According to r2SCAN, IrBa3NaO6 (R-3c) has a hole eff. mass (ab plane) of 24 m₀ and a m*h,∥c of 36 m₀.
At the r²SCAN+rVV10 level, Ti2Te3Se (Pm) shows a ratio of absorption cross-section to particle volume for a small sphere suspended in water at wavelengths of 400 to 700 nm of 14 μm²/μm³ and a ratio of absorption cross-section to particle volume for a small sphere suspended in water at wavelengths of 700 to 1350 nm of 6.4 μm²/μm³.
According to r²SCAN+rVV10, NiBi2 (Pnma) has a Fermi-level DOS including spin-orbit effects of 0.44 per eV per atom.
According to r2SCAN, cubic NpP2O7 has a formation enthalpy of -2.79 eV per atom.
At the r2SCAN level, Cu2YbSr2O4Cl2 (I4/mmm) shows a size of the spin moment per ytterbium atom with spin-orbit interaction included of 0.53 μ_B and a total spin moment (SOC included) of 0.08 μB per formula unit.
At the r2SCAN level, Cu2GeTeS2 (Imm2) shows an elastic constant C44 of 44.5 GPa, an elastic constant C55 of 40.5 GPa and an elastic constant C66 of 19.1 GPa.
At the r2SCAN level, NbInSrBaO6 (F-43m) shows an energy above hull (E_hull) of 23 meV atom⁻¹, a cohesive energy (E_coh) of 5.85 eV per atom and a ρ_calc of 6.27 g/cm^3.
At the r2SCAN level, CuAcTeO6 (P312) shows a formation enthalpy of -1.82 eV per atom.
At the r²SCAN+U+rVV10 level, NiMgCsCl6 (C2) shows an electron DOS effective mass of 11 m₀, an effective density of states in the conduction band at room temperature of 9.6e+20 cm⁻³, a gap to the next-higher conduction band in the same spin channel of 1.77 eV, an effective mass (holes) of 15 m₀, a hole density-of-states effective mass of 12 m₀ and an effective density of states for holes at room temperature of 1.1e+21 cm⁻³.
According to r2SCAN, β-AgI3O8 has a mean Bader basin volume V_Bader of Ag of 20.3 Å³, a mean Bader basin volume V_Bader of I of 16.2 Å³ and a mean Bader basin volume V_Bader of O of 15.7 Å³.
At the r²SCAN+rVV10 level, Dy6NiCl10 (P-1) (remark: 4f levels left out) shows an energy above hull (E_hull) of 0.0 meV atom⁻¹ and a ρ_calc of 5.14 g/cm^3.
At the r²SCAN+rVV10 level, LuGaSe2 (R-3m) shows an electron DOS effective mass of 1.9 m₀, an effective density of states in the conduction band at room temperature of 6.6e+19 cm⁻³, an energy of the next conduction band above the lowest one of 0.49 eV, an effective mass (holes) of 0.21 m₀, a hole density-of-states effective mass of 0.21 m₀ and an effective density of states for holes at room temperature of 2.4e+18 cm⁻³.